TPSS predicts that AuIrHf$_{4}$ [P4/mmm, tetragonal] (+2% [001] uniaxial strain) has a density of states N(E) averaged over approximately E$_{F}$ ± 0.2 eV of 0.511 states/eV per atom.
DFT (LDA) predicts that HfTaN2 [P-3m1] has a density of states N(E) averaged over approximately E$_{F}$ ± 0.2 eV of 0.398 states/eV per atom and a ⟨v$_{F}$⟩ of 4.996 10⁵ m/s.
DFT (PBEsol) gives Pt$_{5}$Ta [C2/m, monoclinic] a density of states N(E) averaged over approximately E$_{F}$ ± 0.2 eV of 0.664 states/eV per atom.
DFT (LDA) predicts that SnSc$_{2}$C [R$\bar{3}$m, rhombohedral] has a density of states N(E) averaged over approximately E$_{F}$ ± 0.2 eV of 0.388 states/eV per atom and a ⟨v$_{F}$⟩ of 5.012 10⁵ m/s.
hybrid DFT (HSE06) predicts that InGeGaTe$_{3}$ [I4mm, tetragonal] ((100) biaxial strain, ε$_{∥}$ = +2%, ε$_{⊥}$ = 0) (remark: doubtful: the average over energy may be far from the value at the Fermi level itself, and can even change the other way) has a density of states N(E) averaged over approximately E$_{F}$ ± 0.2 eV of 0.335 states/eV per atom.
DFT (r2SCAN) gives KCo2P2 [I4/mmm] a density of states N(E) averaged over approximately E$_{F}$ ± 0.2 eV of 0.424 states/eV per atom.
DFT (PBEsol) predicts that AgNi$_{7}$ [Fm$\bar{3}$m, cubic] (using the Pd$_{7}$Ag cell parameters) (remark: doubtful) has a density of states N(E) averaged over approximately E$_{F}$ ± 0.2 eV of 2.042 states/eV per atom.
DFT (LDA) predicts that ordered Sn$_{0.5}$Si$_{0.125}$Ge$_{0.375}$ [Pmm2, orthorhombic] has a density of states N(E) averaged over approximately E$_{F}$ ± 0.2 eV of 0.129 states/eV per atom.
LDA+SOC gives AlPdNb [P6$_{3}$/mmc, hexagonal] a density of states N(E) averaged over approximately E$_{F}$ ± 0.2 eV of 0.734 states/eV per atom.
BLYP gives RuTa$_{2}$N [P$\bar{6}$m2, hexagonal] a density of states N(E) averaged over approximately E$_{F}$ ± 0.2 eV of 0.968 states/eV per atom and a ⟨v$_{F}$⟩ of 2.695 10⁵ m/s.
DFT (r2SCAN) gives Al$_{3}$RuTi$_{2}$ [P3m1, trigonal] a density of states N(E) averaged over approximately E$_{F}$ ± 0.2 eV of 0.869 states/eV per atom, a direction-averaged ω$_{p}$ of 3.560 eV, an ω$_{p}$ (basal plane) of 4.157 eV, a c-axis Drude plasma frequency of 1.862 eV, a ρ × λ (directional average) of 12.79 10⁻¹⁶ Ω m² and a basal-plane ρλ of 10.38 10⁻¹⁶ Ω m².
HSE12s gives GaAg$_{5}$Sr [I$\bar{4}$m2, tetragonal] a density of states N(E) averaged over approximately E$_{F}$ ± 0.2 eV of 0.292 states/eV per atom.
HSE03 gives CdZnAg$_{2}$Au$_{4}$ [I4/mmm, tetragonal] (+1% [110] uniaxial strain) a density of states N(E) averaged over approximately E$_{F}$ ± 0.2 eV of 0.229 states/eV per atom, a ΔE vs. the undeformed cell of 0.418 meV atom⁻¹ and a tension-positive uniaxial stress of 0.754 GPa.
DFT (PBEsol) gives ZnAuMo [P4mm, tetragonal] a density of states N(E) averaged over approximately E$_{F}$ ± 0.2 eV of 0.593 states/eV per atom, a G$_{Hill}$ of 59.53 GPa, an aggregate Young's modulus Y (VRH) of 160.9 GPa, an elastic stiffness coefficient c$_{11}$ of 315.6 GPa, an elastic stiffness coefficient c$_{12}$ of 108.6 GPa and an elastic stiffness coefficient c$_{13}$ of 144.2 GPa.
DFT (LDA) predicts that GaHf$_{2}$C [R3m, rhombohedral] has a density of states N(E) averaged over approximately E$_{F}$ ± 0.2 eV of 0.285 states/eV per atom and a ⟨v$_{F}$⟩ of 5.723 10⁵ m/s.
rVV10 predicts that ZnSc2Hf [P4/mmm] (on the lattice of MgSc2Hf) has a density of states N(E) averaged over approximately E$_{F}$ ± 0.2 eV of 1.215 states/eV per atom and a ⟨v$_{F}$⟩ of 2.075 10⁵ m/s.
OFR2 gives Sn$_{4}$Cu$_{2}$Ni [C2/m, monoclinic] a density of states N(E) averaged over approximately E$_{F}$ ± 0.2 eV of 0.351 states/eV per atom.
r²SCAN+rVV10 predicts that Ta$_{2}$Se [P4/nmm, tetragonal] (-1.6% [110] uniaxial strain) has a density of states N(E) averaged over approximately E$_{F}$ ± 0.2 eV of 0.615 states/eV per atom.
DFT (r2SCAN) gives In$_{5}$AuLa [P4/mmm, tetragonal] a density of states N(E) averaged over approximately E$_{F}$ ± 0.2 eV of 0.410 states/eV per atom.
optPBE-vdW predicts that MoW$_{2}$C$_{3}$ [Cm, monoclinic] has a density of states N(E) averaged over approximately E$_{F}$ ± 0.2 eV of 0.179 states/eV per atom.
TPSS predicts that AuPt$_{5}$ [P4/mmm, tetragonal] (pressurized to 5 GPa) has a density of states N(E) averaged over approximately E$_{F}$ ± 0.2 eV of 1.466 states/eV per atom.
AM05 predicts that YAsTe [P4/nmm, tetragonal] (using the ScAsTe cell parameters) has a density of states N(E) averaged over approximately E$_{F}$ ± 0.2 eV of 0.320 states/eV per atom.
DFT (PBEsol) gives Ti3Sn [Pm-3m] (+0.5% uniaxial strain along [111]) a density of states N(E) averaged over approximately E$_{F}$ ± 0.2 eV of 1.460 states/eV per atom, a ΔE vs. the undeformed cell of 0.307 meV atom⁻¹ and a tension-positive uniaxial stress of 1.101 GPa.
DFT (PBEsol) gives SnCuMg$_{2}$ [P4/mmm, tetragonal] (using the Mg$_{2}$AuSn cell parameters) a density of states N(E) averaged over approximately E$_{F}$ ± 0.2 eV of 0.360 states/eV per atom, a direction-averaged ω$_{p}$ of 8.434 eV, an ω$_{p}$ (basal plane) of 8.666 eV, a c-axis Drude plasma frequency of 7.948 eV, a ρ × λ (directional average) of 8.875 10⁻¹⁶ Ω m² and a basal-plane ρλ of 8.570 10⁻¹⁶ Ω m².